formula & system & method & remark & log10 of the net rate per site in s⁻¹ at 150 °C, ignoring competing reactions & log10 of the net rate per site in s⁻¹ at 250 °C, ignoring competing reactions & log10 of the net rate per site in s⁻¹ at 350 °C, ignoring competing reactions \\
\hline
OH-terminated amorphous SiO$_2$ (4.1 OH nm⁻²) & reaction O-H* + Zr(NMe2)4 → O-Zr(NMe2)3* + HNMe2 (Zr(NMe2)4 = tetrakis(dimethylamido)zirconium) at a full inhibitor layer of bis(dimethylamino)dimethylsilane (bound by SiMe2(NMe2)2 + H* → SiC4H12N* + C2H7N; 2.1 per nm²), 1.45 nm² cell, gas at 10 Pa & transition-state theory on ωB97M-V//r2SCAN+rVV10 & not checked against measurements; one patch of a glass that a learned potential made; the slab has a lower form; with estimated vibrations & -1.4 & -2.1 & -2.6 \\